Calculated properties

* MoO3 [Pbcm]: DFT-HSE06 (remark: doubtful: two programs disagree under PBEsol) enthalpy of formation -1.9 eV atom⁻¹ [experiment: MoO3 (orthorhombic, Pnma): formation enthalpy = -745 kJ/mol (298 K)]
* trigonal CSe2TaV [No. 156], +1.5% biaxial strain in the (11-20) plane: r²SCAN+D3(BJ) lattice parameter along the a axis 3.258 angstrom, c-axis lattice parameter 9.003 angstrom, ρ 8.138 g/cc, avg. NN distance r_NN 2.311 angstrom, shortest Se–X distance (X in the first shell) 2.504 angstrom, longest Se bond length in the first coordination shell 2.606 angstrom
* Nb2GeC MAX phase [P63/mmc]: DFT-HSE06 volume 14 Å³/atom
* tetragonal Ge2HfO8Ti [No. 82]: DFT-r2SCAN ρ 6.987 g/cc, avg. NN distance r_NN 1.820 angstrom, lattice parameter along the a axis 4.776 angstrom, c-axis lattice parameter 10.41 angstrom, average distance from Hf to its 8 nearest neighbors 2.180 angstrom, average distance from Ti to its 8 nearest neighbors 2.120 angstrom